SrCoIrP2 [I-4m2] was studied in r2SCAN meta-GGA, where its unscreened free-carrier plasma energy ħω_p equals 4.25 eV, its lowest plasmon excitation energy equals 17.61 eV, its solar-weighted absorptance of an optically thick sample equals 50 %, its luminous transmittance of a 10 nm thick film equals 38 %, its width of the energy range where the principal components of Re ε differ in sign equals 0.00 eV and its mean interband ε″ (800–2500 nm) equals 18.

PtAuZn₂ [P4/mmm] was studied in r2SCAN meta-GGA, where its real permittivity ε′ at 633 nm equals -12 and its ε″(633 nm) equals 7.5.

Y₄CrGa₁₂ [Im3̄m] was studied in r2SCAN meta-GGA, where its largest spin magnetic moment in an atom-centered sphere equals 3.19 Bohr magnetons.

Nb₄VB₆ [Cmmm] was studied in r2SCAN meta-GGA, where its electric field gradient Vzz at V equals -3.88 ×10²¹ V/m², its ηQ(V) equals 0.38, its absolute value of the nuclear quadrupole coupling constant of vanadium equals 4.88 MHz and its highest pure quadrupole resonance frequency of vanadium equals 1.03 MHz.

Within r2SCAN+U, CuMnSbO₆ [P4₂nm] is found to have a magnitude of the Cu spin magnetic moment with spin-orbit coupling of 1.03 Bohr magnetons and a magnitude of the Mn spin magnetic moment with spin-orbit coupling of 2.59 Bohr magnetons.

Within r2SCAN meta-GGA, ZrNbW14 [Cmmm] is found to have a Drude plasma energy ħΩ_p of 6.24 eV, a Fermi-surface rms average of vF of 8.14 ×10⁵ m/s, a ρ0λ product of 11.3 ×10⁻¹⁶ Ω m², a minimum plasma energy ħω_p of 6.12 eV, a ħω_p (max) of 6.34 eV and a ρλ along the most favorable axis of 10.8 ×10⁻¹⁶ Ω m².

MnRhO4 [I41md] was studied in r2SCAN+U, where its CIELAB lightness L* equals 63, its CIELAB a* equals 1, its color parameter b* equals 4 and its C* (CIELAB color) equals 4.

Within r2SCAN+rVV10, SrIn₂Bi₂ [P6₃/mmc] (remark: metallic, and in good metals electrons carry most of the heat) is found to have a bulk modulus divided by modulus of rigidity of 1.84, a longitudinal sound velocity vL of 3.05 km/s, a shear wave velocity of 1.71 km/s, an average elastic wave velocity vm of 1.90 km/s, a Debye temperature of 172 K and a minimum lattice thermal conductivity κ_min of 0.33 W/m-K.

Within r2SCAN shifted to the HSE06 gap, Cs₂Ge₄O₉ (cesium tetragermanate) [P6₃/m] is found to have a n∞ of 1.76, an optical dielectric constant of 3.09, a refractive index at 589 nm of 1.78, a birefringence Δn at long wavelengths of 0.043, a refractive-index anisotropy at 589 nm of 0.046 and an Abbe's number of 49.

SrCa₆Mg₆ [Immm] was studied in r2SCAN meta-GGA, where its CIELAB lightness L* equals 88, its CIELAB a* equals 2, its color parameter b* equals 7 and its C* (CIELAB color) equals 7.

Mg₂PdBi [Pmma] was studied in r2SCAN meta-GGA, where its Pd 4d PDOS at EF (states/eV/Pd atom) equals 0.14, its Bi 6s PDOS at EF (states/eV/Bi atom) equals 0.023 and its Bi 6p PDOS at EF (states/eV/Bi atom) equals 0.60.

CsMnCrF6 [P312] was studied in HSE06 hybrid DFT, where its max. abs. magnetic moment per Mn atom (within atomic spheres) equals 4.29 Bohr magnetons and its max. abs. magnetic moment per Cr atom (within atomic spheres) equals 2.45 Bohr magnetons.

Within r2SCAN meta-GGA, V₄Re [R3̄m] is found to have a NN V–V separation of 2.55 Å and a distance between the nearest vanadium and rhenium atoms of 2.58 Å.

Ca₂Ga₂Ge [C2/m] was studied in r2SCAN meta-GGA, where its N(EF) equals 0.27 per eV per atom.

Y₆BiAs₃S₂ [C2/m] was studied in r2SCAN meta-GGA, where its electric field gradient Vzz at Bi equals 5.25 ×10²¹ V/m², its ηQ(Bi) equals 0.41, its absolute value of the nuclear quadrupole coupling constant of bismuth equals 53.6 MHz, its highest pure quadrupole resonance frequency of bismuth equals 8.81 MHz, its electric field gradient Vzz at S equals 0.73 ×10²¹ V/m² and its ηQ(S) equals 0.60.

LaNbNi₂Sn₂ [Pmn2₁] was studied in r2SCAN meta-GGA, where its average Bader charge of La equals 1.37 e, its average Bader charge of Nb equals 1.14 e, its average Bader charge of Ni equals -0.89 e and its average Bader charge of Sn equals -0.37 e.

YAgS₂ [Imma] was studied in r2SCAN + SOC, where its spin-splitting energy ΔE (VB) equals 0.00 meV, its linear-in-k valence-band spin-splitting parameter equals 0.00 eV Å, its spin splitting of the conduction band equals 0.00 meV and its spin-splitting coefficient α for conduction electrons equals 0.00 eV Å.

Mg3TcH7 [P63/mmc] was studied in r2SCAN meta-GGA, where its electron band mass equals 1.20 m0.

Ca8Rh2Ag [Cm] was studied in r2SCAN meta-GGA, where its N(EF) equals 0.55 per eV per atom.

Within r2SCAN + SOC, YAlF6 [Fm-3m] is found to have a r²SCAN bandgap including SOC of 8.16 eV.

Within r2SCAN meta-GGA, RbPdRhF₆ [Imma] is found to have a mean atomic volume of 16 Å³/atom.

Mn3Sb2O4I4 [Cmce] was studied in r2SCAN+U+rVV10, where its hole effective mass along the a axis equals 1.2 m0 and its effective hole mass along the crystallographic c axis equals 27 m0.

Within r2SCAN shifted to the HSE06 gap, Pt₂ZrO₆ [P3̄1m] is found to have a lowest photon energy with direct absorption coefficient α_dir ≥ 1 μm⁻¹ of 3.32 eV, a calculated absorption onset relative to the band gap of 0.19 eV, a lowest photon energy with direct absorption coefficient α_dir ≥ 10 μm⁻¹ of 3.52 eV, a direct absorption coefficient at 589 nm of 0.00 per μm and a limiting efficiency of a 0.5-micrometre-thick solar cell based on the direct absorption spectrum of 2.0 %.

Y₂MoO₃(SeO₃)₃ [P1̄] was studied in r2SCAN meta-GGA, where its modulus of elasticity in shear equals 41.9 GPa, its Young's modulus E equals 108 GPa, its Poisson's ratio σ equals 0.28, its density ρ equals 4.92 g/cm3, its bulk modulus −V(∂P/∂V) equals 80.8 GPa and its universal anisotropic index equals 1.1.

Within r2SCAN meta-GGA, Mg₃HfZr [P6₃mc] is found to have a mean atomic volume of 22 Å³/atom.

ScPdPt [Cmcm] was studied in r2SCAN meta-GGA, where its mean interband ε″ (800–2500 nm) equals 33.

Ba₇Ir₁₂B₁₂ [R3̄m] was studied in r2SCAN meta-GGA, where its ΔHf equals -0.6 eV per atom.

Within HSE06 hybrid DFT, Tb₃CuSnSe₇ [P6₃] (remark: 4f levels left out) is found to have a calculated bandgap of 1.9 eV.

CuHPO4 [R-3] was studied in r2SCAN+U, where its average Bader charge of Cu equals 1.34 e, its average Bader charge of H equals 0.66 e, its average Bader charge of P equals 3.88 e and its average Bader charge of O equals -1.47 e.

SrCuN [C2/c] was studied in r2SCAN meta-GGA, where its average Bader volume per Sr atom equals 19.0 Å³, its average Bader volume per Cu atom equals 18.4 Å³ and its average Bader volume per N atom equals 16.6 Å³.

RaMg2S3 [Immm] was studied in r2SCAN meta-GGA, where its ΔE(VB1–VB2) equals 0.44 eV.

Within r2SCAN meta-GGA, Na₂HgPb [Cmcm] is found to have a mean atomic volume of 29 Å³/atom.